Cu₄ZrS₄ in I4̄2m, No. 121, (110) in-plane biaxial strain of +1.6%
functional: r2SCAN
remark: without LO-TO splitting
highest-frequency Γ mode without LO–TO splitting: 421 cm⁻¹

LiMoCl6 in R-3
functional: PBEsol
remark: without LO-TO splitting
highest-frequency Γ mode without LO–TO splitting: 362 cm⁻¹

BaAlGeF in P4/nmm, No. 129
functional: SG4
remark: without LO-TO splitting
highest-frequency Γ mode without LO–TO splitting: 319 cm⁻¹

rubidium tellurate (Rb₂TeO₄) in I4̄2m, No. 121
functional: PBEsol
remark: without LO-TO splitting
highest-frequency Γ mode without LO–TO splitting: 773 cm⁻¹

L12 ZrRh₃ in Pm3̄m, No. 221, (111) in-plane biaxial strain of +1.2%
functional: PET-MAD-S 1.6 (machine-learned potential)
remark: without LO-TO splitting
highest-frequency Γ mode without LO–TO splitting: 203 cm⁻¹

MnOsAl in P4/nmm, No. 129, under uniaxial strain of -2% in the [100] direction
functional: HSE06
remark: without LO-TO splitting
highest-frequency Γ mode without LO–TO splitting: 403 cm⁻¹

LuScTe₂BrCl in Pmm2, No. 25
functional: HSE06+D3
remark: without LO-TO splitting
highest-frequency Γ mode without LO–TO splitting: 279 cm⁻¹

CuSiS₃ in C2/m, No. 12
functional: rVV10
remark: without LO-TO splitting
highest-frequency Γ mode without LO–TO splitting: 543 cm⁻¹